DFT-r2SCAN run on SrCuSF (P4/nmm) finished: density = 5.01 g/cm³, energy above competing phases = -17 meV/atom, cohesive energy = 4.69 eV/atom
r2SCAN+rVV10 run on tetragonal Ag2ScInTe4 (I-42m) finished: density = 5.51 g/cm³, energy above competing phases = 107 meV/atom, cohesive energy = 3.42 eV/atom
DFT-PBEsol run on cubic Zr3PtAl2N (Fd-3m) finished: density = 8.11 g/cm³, energy above competing phases = -102 meV/atom, states at Fermi level = 0.41 per eV per atom
DFT-r2SCAN run on Li2O2 (P-62m) finished: density = 2.37 g/cm³, energy above competing phases = 14 meV/atom, cohesive energy = 3.72 eV/atom; vs measured: Li2O2 (P63/mmc): density = 2.297 g/cm³
r2SCAN+rVV10 run on monoclinic K2CuCdSiAs3 (Pm) finished: density = 3.60 g/cm³, energy above competing phases = 158 meV/atom, cohesive energy = 2.94 eV/atom
DFT-r2SCAN run on hexagonal W3Be4C5 (P-6m2) finished: density = 10.60 g/cm³, energy above competing phases = 18 meV/atom, cohesive energy = 6.65 eV/atom, states at Fermi level = 0.07 per eV per atom
DFT-r2SCAN run on cubic HfTa3Ir4Sn4 (P-43m) finished: density = 13.51 g/cm³, energy above competing phases = 10 meV/atom, cohesive energy = 6.63 eV/atom, states at Fermi level = 0.80 per eV per atom
r2SCAN+rVV10 run on triclinic BiNOF6 (P1), without spin polarization finished: density = 4.82 g/cm³, cohesive energy = 3.30 eV/atom
optB86b-vdW run on monoclinic Rb4O (P2/c) finished: density = 2.29 g/cm³, energy above competing phases = 0 meV/atom, states at Fermi level = 0.43 per eV per atom
DFT-r2SCAN run on rhombohedral CdMn5Al4As4Se6 (R3m) finished: density = 4.33 g/cm³, energy above competing phases = 21 meV/atom, cohesive energy = 3.69 eV/atom
DFT-r2SCAN run on monoclinic CsHfZr3As2Te4 (Pm) finished: density = 6.02 g/cm³, energy above competing phases = -20 meV/atom, cohesive energy = 4.77 eV/atom, states at Fermi level = 0.35 per eV per atom
DFT-r2SCAN run on Ta3VMo2Si12 (C222), no spin finished: density = 7.54 g/cm³, cohesive energy = 5.74 eV/atom, states at Fermi level = 0.378 per eV per atom
DFT-r2SCAN run on tetragonal Sr2La2PtZnPb2 (P-4m2) finished: density = 7.83 g/cm³, energy above competing phases = 200 meV/atom, cohesive energy = 3.67 eV/atom, states at Fermi level = 0.21 per eV per atom
r2SCAN+rVV10 run on monoclinic ZrTeSe2 (P21/c) finished: density = 5.89 g/cm³, energy above competing phases = 48 meV/atom, cohesive energy = 4.60 eV/atom
DFT-r2SCAN run on rhombohedral BiAuP2S6 (R3) finished: density = 4.54 g/cm³, energy above competing phases = 21 meV/atom, cohesive energy = 3.31 eV/atom
r2SCAN+rVV10 run on Lu2Pt2BiSb (I-42d) finished: density = 12.78 g/cm³, energy above competing phases = 0 meV/atom, cohesive energy = 5.66 eV/atom, states at Fermi level = 0.01 per eV per atom
r2SCAN+rVV10 run on orthorhombic CsAgSiTe3 (Cmme) finished: density = 4.85 g/cm³, energy above competing phases = 68 meV/atom, cohesive energy = 3.14 eV/atom
DFT-r2SCAN run on cubic KBaBi2O6 (Fm-3m) finished: density = 7.36 g/cm³, energy above competing phases = -3 meV/atom, cohesive energy = 4.11 eV/atom, states at Fermi level = 0.07 per eV per atom
r2SCAN+rVV10 run on orthorhombic CsMgP7 (P212121) finished: density = 2.53 g/cm³, energy above competing phases = 62 meV/atom, cohesive energy = 3.43 eV/atom
DFT-r2SCAN run on cubic gallium(III) phosphide finished: density = 4.13 g/cm³, energy above competing phases = -465 meV/atom; vs measured: density = 4.129 g/cm³ (300 K)
DFT-r2SCAN run on tetragonal Al2SnSe (I-42d) finished: density = 3.88 g/cm³, energy above competing phases = 126 meV/atom, cohesive energy = 3.54 eV/atom
DFT-r2SCAN run on tetragonal HfTa3Ge4As4 (P4mm) finished: density = 10.50 g/cm³, energy above competing phases = 33 meV/atom, cohesive energy = 5.25 eV/atom, states at Fermi level = 0.23 per eV per atom
r2SCAN+rVV10 run on monoclinic ZrTeS (C2/m) finished: density = 5.06 g/cm³, energy above competing phases = 3 meV/atom, cohesive energy = 5.25 eV/atom, states at Fermi level = 0.04 per eV per atom
r2SCAN+U run on tetragonal KNi4O8 (I4/m) finished: density = 5.17 g/cm³, energy above competing phases = 67 meV/atom, states at Fermi level = 0.28 per eV per atom